tetragonal Al4 Cd1 Pd5 (#123) was studied in r²SCAN, where its ε″ (interband, 0.5 eV) equals 45, its ε″ (interband, 0.75 eV) equals 29, its ε″ (interband, 1 eV) equals 11, its ε″ (interband, 1.25 eV) equals 5.5, its ε″ (interband, 1.5 eV) equals 3.4 and its ε″ (interband, 2 eV) equals 2.9.
Within r²SCAN, tetragonal Mg4 Sc1 Y3 (#123) is found to have an ε″ (interband, 0.5 eV) of 38, an ε″ (interband, 0.75 eV) of 22, an ε″ (interband, 1 eV) of 17, an ε″ (interband, 1.25 eV) of 19, an ε″ (interband, 1.5 eV) of 22 and an ε″ (interband, 2 eV) of 17.